{"formula": "HfO2(001) (monoclinic, clean surface)", "case": "ordered monolayer of the sulfonic acid C18H38O3S (R-SO3H → RSO3* + H*, R = octadecyl, H* on a surface anion), 3.79 molecules per square nanometre, with 1 in the computational cell", "xc": "BEEF-vdW on rev-vdW-DF2 geometries", "remark": "this kind of calculation missed its lab check; such changes were mostly too negative", "work function change upon coating (vacuum level shift, no band bending) [eV]": -1.20}
{"formula": "PbS", "sg": "Fm-3m", "case": "coherent twin boundary through the anions on (111)", "xc": "LDA on r2SCAN geometries", "remark": "not checked against measurements", "fault energy per unit area [mJ/m²]": 159}